Calculated properties

[HISS] interstitial H defect in the near-interface region of a HfO2/SiO2/Si0.75Ge0.25(001) stack with the Si0.75Ge0.25 strained to match Si, 0.7 Å into the amorphous SiO2 from interface 4, the lower (001) face of Si0.75Ge0.25 against SiO2, bonded to 1 O at charge +1, bonded to 1 Si at charge -1 (remark: one site in one model; one charge is only metastable; the defect moves or rebonds away from this site; not converged with the cell's size; its depth differs with its charge; the same calculation in HSE06 missed its lab check): transition level above valence band of Si0.75Ge0.25 (0/-1) = -0.79 eV
[DFT-r2SCAN] amorphous form of InGaZnO4, O atom (bonded to 2 In, 1 Ga and 1 Zn; 3.16 Å from the defect) at interstitial H (charge -1; as H on metal; nearest metals Zn at 1.7 Å, In at 2.1 Å, Zn at 2.9 Å, Ga at 3.0 Å and In at 3.2 Å) (remark: not checked against measurements; a learned potential made the glass; usually not the lowest form at this charge; includes a lasting rearrangement of the glass; without the cell's charged background, about 0.2 eV higher per unit of positive charge; with the core hole its sign may differ): initial-state O 1s binding-energy shift (relative to its element's mean in the defect-free film) = 0.04 eV, initial-state O 1s binding-energy shift (relative to the same atom without the defect) = 0.17 eV
[LAK on r2SCAN geometries] amorphous form of Ga2O3, O atom (bonded to 3 Ga; 2.67 Å from the defect) (the lower in coupling of 2 such) at an O vacancy holding two H (charge 0; as two H on metals; the missing O was bonded to 3 Ga; nearest metals Ga at 1.8 Å, Ga at 1.8 Å, Ga at 2.5 Å, Ga at 3.1 Å and Ga at 3.5 Å) (remark: such values missed their lab check; a learned potential made the glass): quadrupole coupling C_Q of ¹⁷O = -5.87 MHz
[ωB97M-V/C-PCM//B3LYP-D4 with no outer waters and a literature proton hydration energy] aqueous half-reaction [Cu(H2O)6]²⁺ + e⁻ ⇌ [Cu(H2O)4]⁺ + 2 H2O (remark: the same calculation in ωB97M-V/SMD missed its lab check): standard reduction potential vs SHE = 0.94 V
[DFT-HSE06] hydrogen interstitial defect in amorphous In-Ga-Zn oxide of metal composition In:Ga:Zn = 3:2:1, 174-atom supercell, sample 1, E_F at the CBM, referenced to ½H2 (remark: a learned potential made the glass; not checked against measurements; includes a lasting rearrangement of the glass): formation energy at the most stable site (charge -1, as a hydroxyl beside two trapped electrons) = -0.06 eV
[r2SCAN-D4//ωB97X-D3(BJ)] gas-phase dissociation Rh(hfac)(C2H4) → Rh(hfac) + C2H4, hfac: hexafluoroacetylacetonato (remark: not checked against measurements; a ground state's spin is unsure): bond dissociation energy at 0 K = 2.11 eV
[RPBE] interstitial B at the tetragonal MoSi2(110)/Ti-terminated TiN(111) interface, area per solute 0.71 nm², supercell with 4:9 surface cells, rotation angle 0.1°, in-plane strains in TiN of 0.9% and 0.6% (remark: the same calculation in r2SCAN missed its lab check; an idealized interface, with no sites tried inside the TiN; the conductor would break within itself first): Rice-Wang change in the work of separation per solute atom (negative if embrittling) (solute on the MoSi2 fracture surface) = 0.00 eV
[transition-state theory on HSE06-D3(BJ)//r2SCAN+rVV10] amorphous Si2N2O substrate exposing 1.7 NH2, 3.4 OH and 3.4 NH sites per square nanometer, GeCl4 adsorbed, simulation cell cross-section 1.18 nm² (remark: not checked against measurements; includes a surface proton's move; one patch of a glass that a learned potential made; the slab has a lower form): Arrhenius activation energy of molecular desorption (250 °C) = 0.70 eV, log10 of the rate constant of molecular desorption in s⁻¹ (150 °C) = 9.2, log10 of the rate constant of molecular desorption in s⁻¹ (250 °C) = 10.8, log10 of the rate constant of molecular desorption in s⁻¹ (350 °C) = 11.9, log10 of the rate constant of molecular desorption in s⁻¹ (450 °C) = 12.7
[LAK ΔSCF on r2SCAN geometries] a-InGaZnO (In:Ga:Zn = 1:1:4), In atom (with a share of the trapped electrons; neighbours O at 2.08, 2.18, 2.20 and 2.32 Å; nearest metal Zn at 3.10 Å; 3.29 Å from the defect) at an O vacancy holding one H (charge -1; as H on metal; the missing O was bonded to 4 Zn; nearest metals Zn at 1.9 Å, Zn at 2.1 Å, Zn at 2.1 Å, Zn at 2.8 Å and Zn at 3.0 Å) (remark: not checked against measurements; a learned potential made the glass; it may ionize in a larger cell; metals trap two of the electrons, and in HSE06 such forms are almost never as stable as charge +1; without the cell's charged background, about 0.2 eV higher per unit of positive charge): core-level In 3d binding-energy shift (relative to its element's mean in the defect-free film) = -0.56 eV
[PBEsol + Boltzmann transport with a constant mean free path] orthorhombic LuAlSi (Cmcm, #63), r2SCAN-optimized geometry with lattice parameters a < c < b (remark: not checked against measurements): transverse orbital magnetoresistance Δρ/ρ (averaged over three axes, with field times mean free path at 100 T nm) = 1.2 %, transverse orbital magnetoresistance Δρ/ρ (averaged over three axes, with field times mean free path at 1000 T nm) = 39 %, longitudinal orbital magnetoresistance Δρ/ρ (averaged over three axes, with field times mean free path at 100 T nm) = 0.46 %, longitudinal orbital magnetoresistance Δρ/ρ (averaged over three axes, with field times mean free path at 1000 T nm) = 16 %
[r2SCAN+rVV10] clean RuAl(110), surface Ru atom (bonded to 6 Al and 4 Ru, and to 2 O and Ru of the adsorbate; 0.1 Å above the adsorbate-free surface's top heavy atom; one of 2 alike) beside intact adsorbed RuO4, adsorbed at an areal density of 1.00/nm² (remark: partly dissociated, with a bond stretched by over 18%; at best metastable, as a reacted form is lower): shortest bond length Ru-Al = 2.58 Å, longest bond length Ru-Al = 2.78 Å, shortest bond length Ru-Ru = 2.93 Å, longest bond length Ru-Ru = 3.06 Å, bond length Ru-O (to the adsorbate) = 2.11 Å, bond length Ru-Ru (to the adsorbate) = 2.62 Å
[ωB97M-V/C-PCM//B3LYP-D4] Ge-Ge bond oxidation by aqueous H2O2 in wet etching of germanium (modeled as a GeH2F-GeH3 cluster), with 3 extra water molecules treated explicitly, 1 mol L⁻¹ etchant, oxidation via a multistep mechanism (remark: this method missed its lab check; ωB97M-V's barriers for Ge and SiGe are far above those from measured etch rates): Gibbs energy barrier at 25 °C (largest rise from the reactants or any minimum reached first) = 130.3 kJ/mol, log10 of the Eyring rate per bond in s⁻¹ (25 °C, 1 mol/L of etchant) = -10.0
[LAK] D024 TiPd3, r2SCAN-optimized geometry: ballistic conductance per area (across the (0001) plane) = 0.272 ×10¹⁵ S/m², ballistic conductance per area (across the (10-10) plane) = 0.194 ×10¹⁵ S/m², ballistic conductance per area (across the (11-20) plane) = 0.196 ×10¹⁵ S/m², ballistic conductance per area (across the (10-11) plane) = 0.210 ×10¹⁵ S/m²
[r2SCAN on HSE06 geometries] monoclinic zirconia, La on the Zr site, charge +2, spin 3/2, about C1 symmetry, nucleus: O with 3 Zr at 2.16 to 2.30 Å and 1 O at 2.39 Å, with the most spin (remark: a lower, rearranged state exists): quadrupole coupling eQVzz/h of ¹⁷O = -12.3 MHz, net spin on the atom (in its Voronoi cell) = 0.709 electrons
[DFT-PBEsol] orthorhombic scandium digermanide (Cmcm, #63), at the r2SCAN equilibrium geometry, lattice constants ordered c < a < b: mean Fermi velocity = 7.67 ×10⁵ m/s
[DFT-r2SCAN] cubic nickel monoaluminide (Pm-3m, #221), Fe diffusion by exchange with a vacancy, replacing aluminum, with an aluminum-site vacancy as its partner (remark: this method missed its lab check): activation energy of diffusion at a fixed vacancy concentration = 2.19 eV
[transition-state theory on r2SCAN+rVV10 (no better than guessing on published processes)] Cu with native oxide, represented by Cu2O(100) bearing 5.6 bridging OH/nm², compared to a-SiO2 bearing 4.1 OH/nm², initial uptake of (benzene)(1,3-cyclohexadiene)ruthenium with no inhibitor, precursor partial pressure 10 Pa (remark: this method missed its lab check on sticking probabilities; first steps on ideal surfaces, not a film's selectivity; one patch of a glass that a learned potential made; the limits are for a further step that takes 1 s or no time; the slab has a lower form; this approach missed its lab check on selectivity; uptake on SiO2 may be too low; uptake on oxidised Cu is rough): lower limit of log10 of the uptake rate on oxidised Cu over that on SiO2 (150 °C) = -9.3, lower limit of log10 of the uptake rate on oxidised Cu over that on SiO2 (250 °C) = -7.4, lower limit of log10 of the uptake rate on oxidised Cu over that on SiO2 (350 °C) = -6.0, upper limit of log10 of the uptake rate on oxidised Cu over that on SiO2 (150 °C) = -6.7, upper limit of log10 of the uptake rate on oxidised Cu over that on SiO2 (250 °C) = -2.6, upper limit of log10 of the uptake rate on oxidised Cu over that on SiO2 (350 °C) = 0.3
[r2SCAN-D4//ωB97X-D3(BJ)] gaseous CaH2, name: calcium dihydride (remark: not checked against measurements): vertical ionization energy = 7.56 eV, adiabatic ionization energy (the cation is rearranged) = 5.93 eV, vertical electron affinity = 0.36 eV, adiabatic electron affinity = 0.75 eV, anion vertical detachment energy = 0.82 eV
[r2SCAN + Boltzmann transport] fcc Al(111) with one adsorbed S atom per cell, 111 Å² surface cell (remark: this method missed its lab check): diffuseness 1 - p of electron scattering (share of drift momentum lost, 0 if specular) = 0.624, added resistivity times thickness per surface of a thick film = 5.91 μΩ cm nm, diffuse-scattering cross-section per defect = 16.4 Å², rise in resistivity times thickness over the clean surface's, scaled to one defect per nm² = 1.55 μΩ cm nm
[ωB97M-V//ωB97X-D3(BJ)] gas-phase dissociation ZrMe3 → ZrMe2 + CH3 (remark: not checked against measurements; a ground state's spin is unsure): bond dissociation energy at 0 K = 3.22 eV
[HISS] N vacancy close to the Si3N4/GaN interface for the two polar orientations of GaN, 1.4 Å into the GaN from interface 1, the Ga face, (0001), of GaN against Si3N4, at a site bonded to 4 Ga, Fermi level at the VBM of GaN, against N2 molecules (remark: one site in one model; not checked against measurements): formation energy (charge +3) = -0.88 eV, formation energy (charge +2) = 0.06 eV, formation energy (charge +1) = 0.85 eV, formation energy (charge 0) = 4.39 eV, formation energy (charge -1) = 8.11 eV
[DFT-HSE06] 4H-silicon carbide, carbon divacancy, kk configuration on C sites, total magnetic moment 1 μ_B for q = -1 and 0 μ_B for q = -2 (remark: such values missed their lab check): relaxation energy (charge -1, from the geometry of charge -2) = 0.45 eV, Huang Rhys factor (charge -1, from the geometry of charge -2) = 14, effective phonon energy (charge -1, along the -1/-2 configuration coordinate) = 26 meV, relaxation energy (charge -2, from the geometry of charge -1) = 0.40 eV, Huang Rhys factor (charge -2, from the geometry of charge -1) = 9.8, effective phonon energy (charge -2, along the -1/-2 configuration coordinate) = 34 meV
[CCSD(T)//PBE0-D3(BJ)] the gas-phase reaction Si(CH3)3(OC(CH3)(CHC(CH3)(O))) → Si(CH2)(CH3)(OC(CH3)(CHC(CH3)(O))) + CH4 (remark: not checked against measurements): reaction enthalpy at 298 K = 137.1 kJ/mol
[DFT-PBEsol] orthorhombic Ca2MgPd2 (Immm, #71) (remark: not checked against measurements): ballistic conductance per area (across the (001) plane) = 0.426 ×10¹⁵ S/m², ballistic conductance per area (across the (100) plane) = 0.538 ×10¹⁵ S/m², ballistic conductance per area (across the (010) plane) = 0.529 ×10¹⁵ S/m², ballistic conductance per area (across the (110) plane) = 0.553 ×10¹⁵ S/m², ballistic conductance per area (across the (101) plane) = 0.548 ×10¹⁵ S/m², ballistic conductance per area (across the (011) plane) = 0.523 ×10¹⁵ S/m²
[transition-state theory on optB88-vdW//r2SCAN+rVV10] Si0.5Ge0.5(100), with OH on each dimer's Si and H on its Ge, on alternate sides of the row, reaction OH* + BuSH → SBu* + H2O (BuSH = butanethiol), 1.22 nm² surface unit cell, gas-phase pressure of 10 Pa (remark: not checked against measurements; one random arrangement of the alloy; with estimated vibrations): Arrhenius activation energy of desorption of the gaseous product (250 °C) = 0.42 eV, log10 of the rate constant of desorption of the gaseous product in s⁻¹ (250 °C) = 12.5
[r2SCAN+rVV10] pristine (001) facet of m-HfO2, F atom (in F5W; bonded to W, and to 2 Hf of the surface) of reacted WF6 (split into F5OW (with O from the slab, on Hf) and F (on Hf)), adsorbed at an areal density of 0.95/nm² (remark: the surface is metastable, as it has a lower form; other products may be lower): bond length F-W = 1.99 Å, shortest bond length F-Hf (to the surface) = 2.31 Å, longest bond length F-Hf (to the surface) = 2.61 Å, height above the adsorbate-free surface's top heavy atom = 0.7 Å
[PBEsol on HSE06 geometries] diamond cubic Si (Fd-3m), interstitial Hf, charge 0, spin 1, about C3v symmetry, nucleus: Si with 4 Si at 2.32 to 2.49 Å and 1 Hf at 2.47 Å, 2.47 Å from the atom with the most spin (remark: the ground state is unsure; sensitive to the k-mesh; the isotropic part lacks core polarization): isotropic ²⁹Si hyperfine coupling a = 3.02 MHz, axial ²⁹Si hyperfine coupling b (A∥ = a + 2b) = 0.02 MHz
[HSE06 on r2SCAN geometries] amorphous Ga-Zn oxide (Ga:Zn = 1:1), Zn atom (bonded to 4 O at 1.94 to 2.18 Å), defect-free, quenched sample 2 (remark: such values missed their lab check; a learned potential made the glass): quadrupole coupling C_Q of ⁶⁷Zn = 25.7 MHz
[rev-vdW-DF2] *RuO4 → *RuO3 + *O on Ru(0001) predosed with oxygen to 9.8 atoms nm⁻², cell cross-section 1.02 nm^2 (remark: this method missed its lab check on clean surfaces' barriers; the saddle has no imaginary mode on a rigid slab; the layer rearranges into a higher form than its reference, and a lower one may exist; it binds differently on the clean surface; the clean surface's value is doubtful): energy of the transition state less that on the clean surface, both relative to the gas = 2.40 eV
[ωB97M-V/C-PCM//B3LYP-D4] Ge-O bond breaking by HCl(aq) in GeO2 modeled as a GeF3-OGe(OH)3 cluster, reactants plus 3 explicit H2O, preformed etchant complex conc. 1 M, associative mechanism (remark: this method missed its lab check; no saddle was found, so a constrained structure stands in for it): Gibbs energy of the first transition state relative to the separated reactants (Ge-O forms, 25 °C) = 19.2 kJ/mol
[transition-state theory on r2SCAN+rVV10] amorphous Si3N4 network, reaction Si-N + H2S → Si-SH + H-N of one molecule with one Si-N bond, for one representative 1.81 Å Si–N bond, attacked Si coordinated by 4 N, leaving N by 3 Si, at 114° and 125° to the breaking bond (remark: not checked against measurements; a learned potential made the glass; other bonds change too; may be several orders of magnitude too high; the highest of 2 saddles; a higher saddle may lie on the way; no tunnelling or back reaction): log10 of the rate per bond in s⁻¹ (in equilibrium with the gas at 1 bar, 25 °C) = -81.7
[DFT-HSE06] wurtzite-type Al0.75Sc0.25N with zinc substituted on 8.33% and titanium on 8.33% of the cation sites, zero external stress, random alloy modelled by one Al28Sc12Ti4Zn4N48 SQS: longitudinal sound speed along c at open circuit = 8.52 km/s